Computed values

| formula | space group | case | functional | remark | result |
|---|---|---|---|---|---|
| bare Mo(110) | - | H2 adsorbed on a full inhibitor layer of pyrrole (bound by pyrrole → C4H4N* + ½ H2; 4.6 per nm²), 1.54 nm² cell | transition-state theory on r2SCAN+rVV10 | this method missed its lab check on layers' densities and losses | log10 of the pre-exponential for desorption of the adsorbed molecule without reaction, in s⁻¹, at 250 °C 12.8; common logarithm of k$_{des}$ in s⁻¹ for the molecularly adsorbed species leaving intact at 150 °C 12.9; common logarithm of k$_{des}$ in s⁻¹ for the molecularly adsorbed species leaving intact at 250 °C 12.9; common logarithm of k$_{des}$ in s⁻¹ for the molecularly adsorbed species leaving intact at 350 °C 12.9; common logarithm of k$_{des}$ in s⁻¹ for the molecularly adsorbed species leaving intact at 450 °C 12.8 |
| HfO2/SiO2 on Si(001) (model 2) | - | mean line of the regular Hf atoms inside the amorphous HfO2 in a stack | PBEsol ΔSCF on HSE06 geometries | one small model of the interface | difference of the Hf 4f binding energy from that of gaseous HfF4 (the solid's counted from the valence band maximum of Si, and the gas's from the vacuum level) -8.14 eV |
| amorphous indium gallium zinc oxide with an atomic ratio of In:Ga:Zn = 2:2:1 | - | O atom (of a hydroxyl; neighbours Ga at 1.89 Å (which has 4 O), In at 2.17 Å (6 O); H at 0.994 Å; 0.99 Å from the defect) at interstitial H (charge +1; as a hydroxyl; nearest metals Ga at 2.4 Å, In at 2.5 Å, Ga at 2.7 Å, Ga at 2.8 Å and In at 3.2 Å) | r²SCAN | not checked against measurements; a learned potential made the glass; without the cell's charged background, about 0.2 eV higher per unit of positive charge; with the core hole its sign may differ | initial-state O 1s core-level shift (CLS) from the mean O binding energy in the defect-free film 0.26 eV; initial-state O 1s core-level binding energy shift relative to the same atom in the defect-free structure 0.24 eV |
| Si(110) terminated with 1 ML H (one per top Si atom) and loaded with 4.8 HF/nm² | - | removal of one surface atom as SiF3(g), cell area 1.25 nm² | RPBE//r2SCAN+rVV10 | not checked against measurements; a rebuilt layer, which a real surface needn't reach; an upper bound | ΔE$_{removal}$ at the most favorable site found, with any ligands drawn from the surface 2.33 eV |
| aqueous C2H5O7P2³⁻ | - | singlet, closed by a hydrogen bond from an acidic OH to another of its oxygens, protonated at alcohol O and phosphoryl O; ligand, in any protonation state: 1-hydroxyethane-1,1-diphosphonate | ωB97M-V/SMD//B3LYP-D4 with no outer waters | - | HOMO level -8.967 eV; energy of the lowest unoccupied molecular orbital (which may be diffuse) 1.136 eV; solvation free energy (continuum model) -1760.9 kJ/mol; dipole moment μ about the centre of mass 5.48 D |
| α-cristobalite SiO$_{2}$(101) surface with a single-silanol density of 4.9 nm⁻² | - | reaction O-Hf(C5H5)(NMe2)2* + MeOH → O-Hf(C5H5)(NMe2)(OMe)* + HNMe2 (co-reactant's ligand exchange; following O-H* + HfCp(NMe2)3 → O-Hf(C5H5)(NMe2)2* + HNMe2; the grafted Hf is bonded to one O of the surface), surface supercell of 1.63 nm² | ωB97M-V//r2SCAN+rVV10 | not checked against measurements | E$_{ads}$ before reaction (negative = bound) -0.78 eV; reaction energy from separated reactants to separated products -0.55 eV; reaction energy ΔE, separated reactants → separated products, at the most favorable site found -0.77 eV; reaction energy to the adsorbed product state, referenced to the separated reactants, before desorption -0.78 eV; energy cost of desorbing the gaseous product from the surface 0.23 eV |
| O* on EtCp-precovered Ir(111) (1.9 EtCp/nm²) | - | A = 1.61 nm² | RPBE//rev-vdW-DF2 | the same calculation in rev-vdW-DF2 missed its lab check on clean surfaces | formation energy ΔE$_{f}$ with respect to gaseous H$_{2}$O and H$_{2}$ 0.96 eV |
| 4H-SiC | P63mc | Al on Si's site next to interstitial C, 4H polytype, charge 0, spin 1/2, on the quasi-cubic site of Si, about Cs symmetry, nucleus: Si with 4 C at 1.80 to 1.86 Å, 1.8 Å from the atom with the most spin, mean of 2 alike | PBEsol on HSE06 geometries | the isotropic part lacks core polarization | A$_{iso}$(²⁹Si) -84.0 MHz; ²⁹Si dipolar hyperfine coupling T (A∥ = a$_{iso}$ + 2T) -10.5 MHz |